DFT results

Within HSE06@PBE, Ga4Al2P3As3 in P-4m2 is found to have a theoretical min. direct gap of 1.939 eV. Na3SbSeS3 in R3m (-1.5% biaxial strain in the (0001) plane) was studied in HSE06@PBE, where its theoretical min. direct gap equals 2.811 eV. Within mBJ, zinc-blende CdSe in F-43m is found to have a theoretical min. direct gap of 2.010 eV. In the lab, it shows a band gap of 1.7 eV (zincblende, 300 K). ordered Cd0.5Zn0.5S in P3m1 was studied in mBJ, where its theoretical min. direct gap equals 2.906 eV. Within HSE06 hybrid DFT, an atomically thin sheet of hafnium diselenide (HfSe2) is found to have a theoretical min. direct gap of 2.241 eV. Within GLLB-SC, ordered Ga0.875Al0.125N in P3m1 is found to have a theoretical min. direct gap of 3.453 eV. Within optB88-vdW, ZrSnS2Se2 in C2 (-3% uniaxial strain along [010]) is found to have a theoretical min. direct gap of 1.016 eV. Within GW (G₀W₀@LDA), InAl2Sb3 in P3m1 is found to have a theoretical min. direct gap of 0.787 eV. ordered Sr0.5Ca0.5O in P4/mmm was studied in GW (G₀W₀@PBE), where its theoretical min. direct gap equals 5.349 eV. cubic lead titanate in Pm-3m (initial space group: Pm-3m) was studied in HSEsol, where its theoretical min. direct gap equals 2.665 eV. Within HSE06 hybrid DFT, a sheet of As (+2% uniaxial strain in its plane, at right angles to a shortest lattice vector) is found to have a theoretical min. direct gap of 0.928 eV. ordered W0.5Mo0.5O3 in P4cc was studied in HSE06@PBE, where its theoretical min. direct gap equals 2.465 eV.